Computed values

- K₂Hg₂SO₃Cl₄ (space group P2₁/m, monoclinic): r2SCAN electron mass (at 6° from c) 0.79 m_e, electron mass (along b) 1.0 m_e, electron mass (at 6° from the normal to the bc plane) 2.1 m_e
- La3AgO (space group Cmcm): r2SCAN+rVV10 mean Bader charge (La) 1.01 e, mean Bader charge (Ag) -1.59 e, mean Bader charge (O) -1.45 e
- HoSmLi₂Te₄ (space group P2/m, monoclinic): r2SCAN+rVV10 shifted to the HSE06 gap refractive index at 589 nm (perpendicular to the bc plane) 3.04, refractive index at 589 nm (along b) 3.31, refractive index at 589 nm (along c) 3.31
- C₃₆H₃₆N₂Si₂ (space group P1̄, triclinic): r2SCAN+rVV10 bulk over shear modulus 3.20, longitudinal sound speed 3.69 km/s, transverse sound speed 1.73 km/s, mean sound speed 1.95 km/s, Debye temperature 271 K, minimum lattice thermal conductivity 0.87 W/(m K)
- Fe2Co (space group P4/mmm): r2SCAN magnetic moment 2.45 μB per atom
- Ag2Al13 (space group P-1): r2SCAN interband ε2 (0.5 eV) 218, interband ε2 (0.75 eV) 106, interband ε2 (1 eV) 58, interband ε2 (1.25 eV) 41, interband ε2 (1.5 eV) 33, interband ε2 (2 eV) 28
- Tl₃Se₄H₄ (space group P1̄, triclinic): r2SCAN+rVV10 states at the Fermi level per eV per atom of its element (Tl 6s) 0.15, states at the Fermi level per eV per atom of its element (Tl 6p) 0.070, states at the Fermi level per eV per atom of its element (H 1s) 0.001, states at the Fermi level per eV per atom of its element (Se 4p) 0.23
- InAu₄Ag₃ (space group I4/mmm, tetragonal): r2SCAN electrons per atom (filled shells, Ag 4d) 9.9, band centre from the Fermi level (filled shells, Ag 4d) -4.74 eV, electrons per atom (filled shells, Au 5d) 9.7, band centre from the Fermi level (filled shells, Au 5d) -4.52 eV, electrons per atom (filled shells, In 5s) 1.4, band centre from the Fermi level (filled shells, In 5s) -6.05 eV
- TiCo4Al3 (space group I4/mmm): r2SCAN shear modulus 123 GPa, Young's modulus 299 GPa, Poisson ratio 0.22, density 6.39 g/cm³, hydrostatic bulk modulus 176 GPa, universal anisotropy index 0.19
- Fe₄Hf₃Ge₄ (space group Immm, orthorhombic): r2SCAN mean Bader charge (Hf) 1.57 e, mean Bader charge (Fe) -0.06 e, mean Bader charge (Ge) -1.12 e
- Fe3IrPt6 (space group P21/m): r2SCAN states at Fermi level with spin-orbit coupling 0.73 per eV per atom, cohesive energy with spin-orbit coupling 5.29 eV/atom
- SrCu2O3 (space group Cmmm): r2SCAN shear modulus 52.3 GPa, Young's modulus 135 GPa, Poisson ratio 0.29, density 5.51 g/cm³, hydrostatic bulk modulus 89.6 GPa, universal anisotropy index 3.3
- Sr2AuGaN (space group P21/m): r2SCAN nearest neighbours (Ga–N) 1.87 Å, nearest neighbours (Sr–N) 2.55 Å, nearest neighbours (Au–Ga) 2.58 Å
- Al₂W₃Si₄ (space group C2, monoclinic): r2SCAN states at Fermi level with spin-orbit coupling 0.36 per eV per atom, cohesive energy with spin-orbit coupling 5.65 eV/atom
- Na2BaNpCl8 (space group P2/m): r2SCAN+rVV10 shifted to the HSE06 gap calculated onset above band gap 0.99 eV, onset of direct absorption at 10 per μm 5.72 eV, direct absorption at 589 nm 0.00 per μm, efficiency of an ideal solar cell 0.5 μm thick by direct absorption 2.9 %
- Sn₄Pb₃Ce₃ (space group Cmmm, orthorhombic): r2SCAN magnetisation 0.046 T, spin polarisation at Fermi level 1 %